Computed values

| crystal | system | functional | H–Si bond length to the surface before the recoil [Å] | Bader charge on the kicked H atom before the kick [e] |
|---|---|---|---|---|
| clean Si(100)-p(2×2) buckled-dimer surface after addition of 1.7 H atoms per nm² | recoil ejection of H from the surface, kick along the outward normal to the H atom, which has 1 H-Si bond to the surface and is outermost, 1.18 nm² cell at 0 K | DFT-r2SCAN | 1.49 | -0.61 |